First-principles data

At the transition-state theory on r²SCAN+rVV10 level, the reaction P(SiH3)3(g) + Cl* → P(SiH3)2* + SiH3Cl(g) (exchange with a surface group; the two bonds swap partners) at a surface Ge atom on chlorine-passivated germanium (001) surface with 2×1 periodicity (2.56 nm² surface cell) (remark: not checked against measurements) shows a log10 of the rate in s⁻¹ per unoccupied site for gas-phase reactant at 1 Torr crossing the barrier at 300 °C of -4.9, a log10 of the rate in s⁻¹ per unoccupied site for gas-phase reactant at 1 Torr crossing the barrier at 400 °C of -4.3, a log10 of the rate in s⁻¹ per unoccupied site for gas-phase reactant at 1 Torr crossing the barrier at 500 °C of -3.9, a log₁₀ of the first-order rate constant for reaction from the adsorbed state, in s⁻¹, at 300 °C of 5.1 and a log₁₀ of the first-order rate constant for reaction from the adsorbed state, in s⁻¹, at 400 °C of 5.9.

At the r²SCAN+rVV10 level, the reaction O-SiH2I* + OH → O-SiHI* + H2O (hydrogen abstraction by a radical; following O-H* + SiH2I2 → O-SiH2I* + HI; the grafted Si is bonded to one O of the surface) on α-cristobalite SiO₂(101) slab with 4.9 single Si–OH groups per square nanometer of surface (1.63 nm² supercell) shows a change in zero-point energy from isolated reactants to isolated products of 0.08 eV.

At the ωB97X-D3(BJ) level, gaseous YCl2(NMe2)⁺ (doublet, cation of: dichloro(dimethylamido)yttrium) shows a Hirshfeld charge of the yttrium atom of 1.03 e, a q_Hirshfeld per Cl atom of -0.21 e, a Hirshfeld charge of the dimethylamido group of 0.40 e, a Hirshfeld spin density on Y of 0.04, a Hirshfeld spin population per Cl atom of 0.00 and a Hirshfeld spin population on the dimethylamido ligand of 0.95.

According to HISS, an In vacancy near the interface of Al₂O₃ on an In-terminated InP(001) surface (6.5 Å into the InP from interface 1, the upper cation-terminated (001) face of InP against Al2O3, at a site bonded to 4 P, Fermi level at the VBM of InP, against tetragonal In) (remark: one site in one model; a hybrid's energy for a metal is a doubtful reference; not checked against measurements) has an E_f (q = -2) of 6.78 eV and an E_f (q = -3) of 8.11 eV.

According to r2SCAN, a Ga atom (neighbours O at 1.82, 1.84 and 1.89 Å; H at 1.58 Å; nearest metal Ga at 2.98 Å; 1.58 Å from the defect) at an O vacancy holding two H (charge +2; as one H on metal and a hydroxyl; the missing O was bonded to 2 In and 1 Ga; nearest metals Ga at 1.8 Å, In at 2.3 Å, In at 2.9 Å, In at 3.7 Å and Ga at 3.7 Å) in amorphous In-Ga-O with In:Ga = 1:1 (remark: such values missed their lab check; a learned potential made the glass) has a ⁷¹Ga quadrupolar coupling constant C_Q of -17.9 MHz and an electric-field-gradient (EFG) asymmetry η of 0.78.

According to HSE06, Ge on Y's site next to Si on Y's site in cubic Y2O3 in Ia-3 (charge +1, spin 1/2, on the Y site with 6 O at a mean 2.28 Å and the Y site with 6 O at a mean 2.28 Å, about C1 symmetry, nucleus: O with 3 Y at 2.17 to 2.24 Å, 2.59 Å from the atom with the most spin, the higher in isotropic coupling's size of 2 such) (remark: this charge is never the stable one) has an a_iso(¹⁷O) of -44.7 MHz, a ¹⁷O dipolar hyperfine coupling T (A∥ = a_iso + 2T) of -11.0 MHz, an oxygen-17 quadrupole coupling constant (QCC) of -2.05 MHz, an EFG asymmetry (Vxx − Vyy)/Vzz of 0.10, an integrated spin magnetization in the atom's Voronoi volume of 0.082 electrons and a net s-electron spin within the atom's projector augmented-wave sphere of 0.005 electrons.

At the r2SCAN level, interstitial H in amorphous In-W-O with an In/W atomic ratio of 14/1 (total charge -1, r(H–In)₁ = 1.74 Å, r(H–In)₂ = 2.16 Å, r(H···O) = 2.41 Å to the nearest O) (remark: a learned potential made the glass; this method's wavenumbers just missed their lab check) shows a maximum harmonic vibrational wavenumber of H of 1678 cm-1 and a q_Bader(H) of -0.38 e.

According to HSE06 on r²SCAN geometries, an In atom (bonded to 6 O; 3.50 Å from the defect) at an O vacancy holding one H (charge -1; as H on metal; the missing O was bonded to 3 Ga; nearest metals Ga at 2.0 Å, Ga at 2.0 Å, Ga at 2.6 Å, In at 3.2 Å and Ga at 3.3 Å) in amorphous In-Ga oxide (In:Ga = 1:2) (remark: such values missed their lab check, which had only other elements; a learned potential made the glass; metals trap two of the electrons, and in HSE06 such forms are almost never as stable as charge +1; the sign means little, as η is near 1) has a C_Q(¹¹⁵In) of -291 MHz.